Simulation summary

Crystal & Space group & System & Method & Remark & Result \\
\hline
Ir$_{3}$PtSb$_{4}$ & P6$_{3}$/mmc & - & DFT (r2SCAN) & - & density 13.16 g/cc; energy above the lowest-energy combination of other phases 84 meV per atom; crystal binding energy relative to isolated atoms 4.93 eV/atom; density of states at the Fermi energy 0.47 per eV per atom \\
LiGa$_{2}$SbSe$_{2}$ & P6$_{3}$mc & - & r2SCAN+rVV10 & - & enthalpy of formation -0.8 eV/atom \\
W3MoAs8Te8 & R3m & - & hybrid DFT (HSE06) & - & theoretical band-gap energy 1.0 eV \\
Zr$_{8}$N$_{9}$ & P6$_{3}$/mmc & - & DFT (r2SCAN) & - & density 6.80 g/cc; energy above the lowest-energy combination of other phases 106 meV per atom; crystal binding energy relative to isolated atoms 7.00 eV/atom; density of states at the Fermi energy 0.30 per eV per atom \\
Ti$_{4}$Ta$_{2}$InC$_{4}$Sb$_{2}$ & P3m1 & NM calculation & DFT (r2SCAN) & - & enthalpy of formation -0.7 eV/atom \\
Sn$_{2}$(AsO$_{4}$)(PO$_{4}$)(OH)$_{2}$·2H$_{2}$O & P1 & - & G0W0 with the Bethe-Salpeter equation (from r2SCAN) & - & theoretical G0W0+BSE optical gap 5.77 eV; lowest zero-momentum exciton energy E$_{X}$ (G0W0/BSE) 5.78 eV; theoretical binding energy of the exciton associated with the optical gap 0.78 eV \\
GeSb$_{2}$O$_{6}$ & P312 & - & r2SCAN+D4 & - & compression modulus 134 GPa \\
hcp rhenium & P6$_{3}$/mmc & (0001) face & DFT (r2SCAN) & - & surface energy γ 2.8 J/m² \\
LuB & Cmcm & - & DFT (r2SCAN) & - & modulus of rigidity 64 GPa; elastic modulus 151 GPa \\
SrLaSnSbO$_{7}$ & Imma & ion: O, by: vacancy, directions: 1 & a search for hops corrected in HSE06 (with a learned potential, which alone relaxed some or all structures) & here with no correction for the supercell's size & activation energy for oxygen migration by the vacancy mechanism along the most favourable path, calculated with HSE06 1.53 eV \\
LaRhAl$_{2}$ & Cmcm & - & DFT (r2SCAN) & - & average volume per atom 21 Å^3/atom \\
La$_{2}$IrO$_{4}$ & I4/mmm & - & DFT (r2SCAN) & - & density 8.49 g/cc; crystal binding energy relative to isolated atoms 6.50 eV/atom; density of states at the Fermi energy 0.198 per eV per atom \\
Lu$_{8}$Si$_{4}$O$_{19}$ & P1 & - & DFT (r2SCAN) & - & enthalpy of formation -3.5 eV/atom \\
Na$_{4}$Pt$_{4}$Cu$_{3}$Ag & C2/m & - & DFT (r2SCAN) & - & density 9.58 g/cc; energy above the lowest-energy combination of other phases 25 meV per atom; crystal binding energy relative to isolated atoms 3.70 eV/atom; density of states at the Fermi energy 0.29 per eV per atom \\
Lu$_{2}$ZnSe$_{4}$ & Fd$\bar{3}$m & (1 1 1) face, slab: large & the study of adsorption in HSE06 (starting from r2SCAN's structures) & - & ΔE$_{ads}$(CO) at the HSE06 level -0.63 eV \\
zirconium monogermanide & Cmcm & (0 1 0) face & DFT (r2SCAN) & - & surface energy γ 1.2 J/m² \\